compound & case & functional & total carbon spin population [electrons] & total iron spin population [electrons] & total silicon spin population [electrons] \\
\hline
3C-SiC & Fe incorporated on the Si sublattice, 3C, charge state -1, S = 5/2, approximately T$_{d}$ symmetry & r2SCAN on HSE06 geometries & 0.94 & 3.74 & 0.32 \\